First-principles data

bare W(110) surface, reaction Hf(MeCp)2Me(OMe) → Hf(MeCp)2(OMe)* + Me* (Hf(MeCp)2Me(OMe) = methoxo(methyl)bis(methylcyclopentadienyl)hafnium) at a full inhibitor layer of (dimethylamino)trimethylsilane (bound by SiMe3(NMe2) → SiC5H14N* + ½ H2; 2.0 per nm²), slab cell with a surface area of 1.48 nm²
functional: r2SCAN+rVV10
remark: an unconfirmed saddle; the inhibitors move aside, over an unknown barrier
length of the reacting Hf–C bond in the transition-state structure: 3.08 Å
length of the reacting C–W bond in the transition-state structure: 2.67 Å

bare Ru(0001) surface, reaction Hf(MeCp)2Me(OMe) → Hf(MeCp)2(OMe)* + Me* (Hf(MeCp)2Me(OMe) = methoxo(methyl)bis(methylcyclopentadienyl)hafnium) at a full inhibitor layer of 3-hexyne (bound by hexyne → C6H9* + ½ H2; 3.2 per nm²), slab cell with a surface area of 1.57 nm²
functional: r2SCAN+rVV10
remark: an unconfirmed saddle
length of the reacting Hf–C bond in the transition-state structure: 2.92 Å
length of the reacting C–Ru bond in the transition-state structure: 2.35 Å